Simulation summary

Formula & Case & Theory & Remark & Calculated VBM–CBM gap (counting any defect levels) [eV] \\
\hline
polar orthorhombic (Pca21) Hf0.5Zr0.5O2 with Gd on 12.5% of the cation sites and compensating vacancies on 3.12% of the O sites & (001) film at +2% biaxial strain, one quasi-random Hf14Zr14Gd4O62 cell & DFT-PBEsol & not checked against measurements; 4f levels left out & 3.68 \\